First-principles data

Cu2 Ti1 (P6/mmm) was studied in LAK (remark: doubtful: it includes the strain energy of another functional's geometry), where its heat of formation equals -0.02 eV atom⁻¹.